DFT results

According to r²SCAN+rVV10, TlNdO2 (Fd-3m) has a lowest optical vibration of -47 cm⁻¹.